Calculated properties

[r2SCAN meta-GGA] HfAuZn in P-6m2: product of resistivity and electron mean free path along the least favourable axis = 17.9 ×10⁻¹⁶ Ω m²
[r2SCAN+rVV10] Bi2S3 (bismuth sulfide) in C2/m: average net Bader charge per Bi atom = 1.32 e, average net Bader charge per S atom = -0.88 e
[r2SCAN meta-GGA] V5W4Ru in P4/mmm: 3d-projected electron count per V site in the occupied bands = 3.9, centre of gravity of the occupied V 3d states with respect to the Fermi energy = -1.92 eV, 5d-projected electron count per W site in the occupied bands = 5.0, centre of gravity of the occupied W 5d states with respect to the Fermi energy = -2.35 eV, 4d-projected electron count per Ru site in the occupied bands = 7.3, centre of gravity of the occupied Ru 4d states with respect to the Fermi energy = -3.28 eV
[HSE06 hybrid DFT] MgCr3O(PO4)3 in P21/m: calculated Eg^dir = 3.40 eV
[r2SCAN+rVV10] ordered MgTe0.5S0.5 in P3m1: elastic stiffness constant C11 = 69.8 GPa, elastic stiffness constant C12 = 37.3 GPa, elastic stiffness constant C13 = 32.2 GPa, elastic stiffness constant C33 = 73.3 GPa, elastic stiffness constant C44 = 13.6 GPa, elastic stiffness constant C14 = -1.8 GPa
[r2SCAN+rVV10] KTl4I5 in Immm: hole effective mass along b = 0.40 m_e, mh* (∥ a) = 0.54 m_e, mh* along c = 2.0 m_e
[r2SCAN meta-GGA] YbRhGe in Pnma: V/N = 18.4 Å^3/atom
[r2SCAN+rVV10] NaAg2SnF8 in P2/m: average atomic basin volume of sodium from Bader analysis = 8.8 Å3, average atomic basin volume of silver from Bader analysis = 17.5 Å3, average atomic basin volume of tin from Bader analysis = 9.3 Å3, average atomic basin volume of fluorine from Bader analysis = 15.1 Å3
[r2SCAN meta-GGA] Cs3Sr(BO3)2 in P-3m1: calculated electronic band gap = 0.00 eV
[r2SCAN+U shifted to the HSE06 gap] CsNaUCl6 in P-31c: long-wavelength refractive index = 1.59, high-frequency dielectric constant = 2.52, refractive index n (λ = 589 nm) = 1.61, long-wavelength birefringence = 0.003, birefringence at 589 nm = 0.003, νd = 36
[r2SCAN meta-GGA] Ta2Fe3Sn in P63/mmc: absorptive part ε2 of the interband dielectric function averaged from 800 to 2500 nm = 47
[r2SCAN shifted to the HSE06 gap] MgAl2GeO6 in C2/c: long-wavelength refractive index = 1.68, high-frequency dielectric constant = 2.81, refractive index n (λ = 589 nm) = 1.69, long-wavelength birefringence = 0.059, birefringence at 589 nm = 0.061, νd = 55
[r2SCAN meta-GGA] CoInGa2 in Cmcm: absorptive part of the interband relative permittivity at 3 eV = 32, absorptive part of the interband relative permittivity at 5 eV = 7.8
[r2SCAN meta-GGA] Ca3Ti2O7 in Cmc21: elastic stiffness constant C11 = 263 GPa, elastic stiffness constant C12 = 127 GPa, elastic stiffness constant C13 = 118 GPa, elastic stiffness constant C22 = 249 GPa, elastic stiffness constant C23 = 96.5 GPa, elastic stiffness constant C33 = 224 GPa
[r2SCAN+rVV10] Ba2CaO2I2 in I4/mmm: effective mass of electrons = 0.57 m_e
[r2SCAN+rVV10] CsRbTeSe3 in C2/m: calculated Eg^dir = 1.77 eV, calculated band gap with SOC = 1.71 eV